With r2SCAN meta-GGA, we obtain for GeO(SO4) (C2/c) a theoretical band gap of 4.3 eV.

Calculations on KCuSe (P63/mmc) with HSE06 hybrid DFT yield a theoretical band gap of 1.4 eV.

Calculations on SrSnN2 (R-3m) with HSE06 hybrid DFT yield a theoretical band gap of 2.2 eV.

With r2SCAN+rVV10, we obtain for ScPd2Pb (Fm-3m) a theoretical band gap of 0.0 eV.

Calculations on Ni3Sb2Se2 (C2/m) with r2SCAN meta-GGA yield a theoretical band gap of 0.0 eV.

With HSE06 hybrid DFT, we obtain for RbOH (Pnma) a theoretical band gap of 5.3 eV.

Calculations on K4In2O3 (C2/m) with HSE06 hybrid DFT yield a theoretical band gap of 1.2 eV.

With HSE06 hybrid DFT, we obtain for Ti3Pt2Bi2 (I4/mmm) a theoretical band gap of 0.0 eV.